Calculated properties

When Pt2NiCuAl6 (P3m1) is calculated with MACE-MPA-0 (machine-learned potential), the elastic constant C44 is 70.33 GPa, the Poisson's ratio νH in the Hill approximation is 0.285, the polycrystalline P-wave velocity is 5.613 km/s, the transverse elastic wave velocity in the polycrystal is 3.075 km/s and the θD from the mean sound velocity is 411.3 K.
We ran MVS on the (100) surface of Cr3Al4 (I4/mmm) (7.5 Å film) (remark: doubtful) and found that its net magnetic moment μ is 0.71 μ_B/atom.
When Mg5PbNb2Ir8 (Fmm2, no. 42) (near pair) is calculated with r²SCAN+SOC (remark: doubtful: it includes the strain energy of another functional's geometry), the pair interaction energy E_int (negative values indicate attraction) is 0.783 eV.
When La2RhPtP2(11-20) (P-6m2, no. 187) (film thickness 4.1 Å) is calculated with r2SCAN, the average nearest-neighbor distance is 2.501 Å, the slab thickness between the outermost nuclei is 2.446 Å and the shortest nearest-neighbor distance is 2.263 Å.
When Sr3Ca4Zn(110) (P4/mmm, no. 123) (film thickness 11.0 Å) is calculated with LDA (remark: doubtful: it includes the strain energy of another functional's geometry), the E_surf is 0.68 J/m².
When K4Au4SeS7 (Imm2) is calculated with PBEsol+D3 (remark: doubtful: it includes the strain energy of another functional's geometry), the alloy formation enthalpy from the P4/mbm parent compounds KAuSe2 and KAuS2 is 1.686 meV per atom.
When PdAg (P-6m2) is calculated with r²SCAN-L, the atomic volume is 16.4 Å^3/atom.
We ran HSEsol on Zr2O(110) (Pnnm, no. 58) (film thickness 11.4 Å) (remark: doubtful: it includes the strain energy of another functional's geometry) and found that its E_surf is 2.26 J/m².
When Zr2TaC2N (P3m1, no. 156) is calculated with r2SCAN, the ΔEf is -1.20 eV per atom.
When Ba3Ti2O6 (I4/mmm, no. 139) is calculated with SevenNet-l3i5 (machine-learned potential), the elastic constant C44 is 41.41 GPa, the Poisson's ratio νH in the Hill approximation is 0.277, the polycrystalline P-wave velocity is 5.380 km/s, the transverse elastic wave velocity in the polycrystal is 2.990 km/s and the θD from the mean sound velocity is 390.8 K.
When Ti6Si2CN2 (C2, no. 5) is calculated with r2SCAN, the average distance from C to its 6 nearest neighbors is 2.238 Å and the average distance from Si to its 6 nearest neighbors is 2.439 Å.
We ran LDA on Ti3GaC(101) (P4/mbm, no. 127) (film thickness 11.8 Å) and found that its work function is 3.47 eV.